ordered SnSe₀.₁₂₅S₀.₈₇₅ [R3, rhombohedral], light: lamp, lifetime: 1, gap: HSE06, bands: semilocal | AMSET (on r2SCAN's bands) | μe in the photovoltaic cell: 61.8 cm2/V·s | μh in the photovoltaic cell: 33.2 cm2/V·s
LiGa₂AsSe₂ [I-4m2, tetragonal], light: 520, lifetime: 1, gap: G0W0, bands: semilocal | AMSET (on r2SCAN's bands) | μe in the photovoltaic cell: 461.3 cm2/V·s | μh in the photovoltaic cell: 52.9 cm2/V·s
ordered Mg₀.₂₅Cd₀.₇₅S [I-42m, tetragonal], light: 450, lifetime: 1, gap: HSE06, bands: semilocal | AMSET (on r2SCAN's bands) | μe in the photovoltaic cell: 175.5 cm2/V·s | μh in the photovoltaic cell: 11.3 cm2/V·s
Cu₂MgGeSe₄ [I-4, tetragonal], light: sun, lifetime: 1, gap: HSE06, bands: hse06 | AMSET (on HSE06's bands) | μe in the photovoltaic cell: 1082.3 cm2/V·s | μh in the photovoltaic cell: 96.1 cm2/V·s
ordered Mg₀.₂₅Cd₀.₅Zn₀.₂₅Te [I-4, tetragonal], light: lamp, lifetime: 1, gap: HSE06, bands: semilocal | AMSET (on r2SCAN's bands) | μe in the photovoltaic cell: 385.5 cm2/V·s | μh in the photovoltaic cell: 37.0 cm2/V·s
TlPb₂O₂I [P2₁/m, monoclinic], light: 405, lifetime: 1, gap: HSE06, bands: semilocal | AMSET (on r2SCAN's bands) | μe in the photovoltaic cell: 15.7 cm2/V·s | μh in the photovoltaic cell: 2.6 cm2/V·s
LiZn2InTe4 [I-4], light: lamp, lifetime: 1, gap: HSE06, bands: semilocal | AMSET (on r2SCAN's bands) | μe in the photovoltaic cell: 341.8 cm2/V·s | μh in the photovoltaic cell: 48.7 cm2/V·s
ordered Cd₀.₂Zn₀.₈Te [I-4, tetragonal] | AMSET (on r2SCAN's bands) | μe in the photovoltaic cell: 665.1 cm2/V·s | μh in the photovoltaic cell: 75.0 cm2/V·s
Rb₅K₄Pt₂C₄I₅ [C2/m, monoclinic], light: sun, lifetime: 1, gap: HSE06, bands: semilocal | AMSET (on r2SCAN's bands) | μe in the photovoltaic cell: 13.9 cm2/V·s | μh in the photovoltaic cell: 3.6 cm2/V·s
ordered Hg₀.₂Zn₀.₈Se [I-4, tetragonal], light: lamp, lifetime: 1, gap: HSE06, bands: semilocal | AMSET (on r2SCAN's bands) | μe in the photovoltaic cell: 419.4 cm2/V·s | μh in the photovoltaic cell: 30.6 cm2/V·s
SnO [Pmn2₁, orthorhombic] | AMSET (on r2SCAN's bands) | μe in the photovoltaic cell: 126.4 cm2/V·s | μh in the photovoltaic cell: 29.5 cm2/V·s
Ca₂AsI [R-3m, rhombohedral], light: 450, lifetime: 1, gap: G0W0, bands: semilocal | AMSET (on r2SCAN's bands) | μe in the photovoltaic cell: 25.5 cm2/V·s | μh in the photovoltaic cell: 7.0 cm2/V·s
AgZn2InSe4 [I-42m], light: sun, lifetime: 1, gap: HSE06, bands: hse06 | AMSET (on HSE06's bands) | μe in the photovoltaic cell: 544.0 cm2/V·s | μh in the photovoltaic cell: 47.0 cm2/V·s